PET-OMat-S (machine-learned potential) run on SnGe2 (space group No. 164) finished: volume = 28.0 Å³ per atom